Calculated properties

LiPbI₃ [P2₁/m, #11] by r2SCAN+rVV10 (on a learned potential's structures, which DFT didn't relax again where its forces were small, with any size correction from that potential's own relaxations) (remark: here with no correction for the supercell's size) → I vacancy migration barrier along the lowest-energy path 0.19 eV
Ag₂₄Sb₇NS₃₂ [Cm, #8], (100) surface by DFT-r2SCAN → surface energy σ 0.2 J/m²
NaAsF₆ [R3̄, #148], (011̄2) surface by band alignment in G0W0 (on r2SCAN's bands) → E_vac − E_VBM (G0W0, lowest-energy surface) 13.47 eV, G0W0 electron affinity 1.91 eV
Cd₁₅Be₈NbO₂₄ [P1, #1] by DFT-r2SCAN → total magnetic moment per atom 0.0 μB/atom
UZr₂N₃ [Pnma, #62] by DFT-r2SCAN → enthalpy of formation -1.8 eV atom⁻¹
Ca₂ZnGe₂ [C2/m, #12] by DFT-r2SCAN → volume 22 Å³/atom
CaAl₂O₄ [P2₁/c, #14], (100) surface by the study of adsorption in HSE06 (starting from r2SCAN's structures) → E_ad of F using HSE06 -0.57 eV
Ca₂NF [R3̄m, #166] by DFT-HSE06 → computed electronic band gap 3.1 eV
FeIr₈ [I4/mmm, #139], (301) surface by DFT-r2SCAN → r²SCAN ΔE_ads(H) -0.60 eV, r²SCAN ΔE_ads(O) 0.29 eV, r2SCAN adsorption energy of H relative to that of O -0.89 eV
TiSn₂ [Fddd, #70], (010) surface by DFT-r2SCAN → vacuum work function 4.0 eV
NaV₃O₈ [P2₁/m, #11] by r2SCAN+U → volume 12 Å³/atom
Li4Cr3Ti3Nb2O16 [Cm] by r2SCAN+U → computed electronic band gap 0.9 eV